Calculated properties

According to r2SCAN-D4//rev-vdW-DF2, gaseous TiC10H24N2O4 in the saturated vapor over solid Ti2(dmae)4(C2H4O2)2 (C2H4O2 has SMILES [O-]CC[O-]) (molecular crystal, space group P-1, 1 formula unit per primitive cell) (remark: the same calculation in rev-vdW-DF2 missed its lab check on differences between like compounds; melting and decomposition are ignored; this method overstates metal-organics' vapor pressures, on average over tenfold) has a mole fraction (at the temperature where the vapor pressure is 1 Torr) of 0.87.